crystal	space group	case	method	result
barium hydride nitride (Ba2NH)	R-3m, No. 166	+1% biaxial strain in the (0001) plane, other dimensions held	GGA-PBEsol	nearest-neighbor distance averaged over all atoms 2.815 Å; min. N–1NN distance 2.753 Å; longest N–X distance (X = first-shell neighbor) 2.753 Å
LaIrSi3	I4mm, No. 107	+2% biaxial strain in the (001) plane, other dimensions held	GGA-PBEsol	nearest-neighbor distance averaged over all atoms 2.550 Å; min. Si–1NN distance 2.381 Å; longest Si–X distance (X = first-shell neighbor) 2.632 Å
W3Ti2	I4/mmm, No. 139	on the lattice of W3Mo2	GGA-PBEsol	nearest-neighbor distance averaged over all atoms 2.688 Å; mean Ti-site bond distance (CN = 8) 2.750 Å
fluorite cerium(IV) oxide	-	+1.5% biaxial strain in the (001) plane, other dimensions held	r²SCAN	nearest-neighbor distance averaged over all atoms 2.377 Å; min. O–1NN distance 2.377 Å; longest O–X distance (X = first-shell neighbor) 2.377 Å
Al3P2Sb	I-4m2, No. 119	+1.6% biaxial strain in the (001) plane, other dimensions held	GGA-PBEsol	nearest-neighbor distance averaged over all atoms 2.463 Å; min. Sb–1NN distance 2.630 Å; longest Sb–X distance (X = first-shell neighbor) 2.630 Å
B1 barium sulphide	-	+1.5% biaxial strain in the (111) plane, other dimensions held	r²SCAN	nearest-neighbor distance averaged over all atoms 3.243 Å; min. S–1NN distance 3.243 Å; longest S–X distance (X = first-shell neighbor) 3.243 Å
InGaN2	R-3m, No. 166	+3% uniaxial strain along [0001], other dimensions held	GGA-PBEsol	nearest-neighbor distance averaged over all atoms 2.208 Å; min. In–1NN distance 2.318 Å; longest In–X distance (X = first-shell neighbor) 2.318 Å
layered lithium niobite	-	+1.5% biaxial strain in the (0001) plane, other dimensions held	GGA-PBEsol	nearest-neighbor distance averaged over all atoms 2.133 Å; min. Nb–1NN distance 2.139 Å; longest Nb–X distance (X = first-shell neighbor) 2.139 Å
3R-CaSi2	R-3m	+2.4% uniaxial strain along [1-100], other dimensions held	GGA-PBEsol	nearest-neighbor distance averaged over all atoms 2.639 Å; min. Si–1NN distance 2.421 Å; longest Si–X distance (X = first-shell neighbor) 2.435 Å
InGa3P4	I-42m, No. 121	on the lattice of InGa3As4	r²SCAN	nearest-neighbor distance averaged over all atoms 2.478 Å; mean P-site bond distance (CN = 4) 2.504 Å
otavite (CdCO3)	R-3c	on the lattice of CaCO3	GGA-PBEsol	nearest-neighbor distance averaged over all atoms 1.509 Å; mean Cd-site bond distance (CN = 6) 2.348 Å
InAlP2	P3m1, No. 156	on the lattice of GaAlP2	GGA-PBEsol	nearest-neighbor distance averaged over all atoms 2.322 Å; mean In-site bond distance (CN = 4) 2.423 Å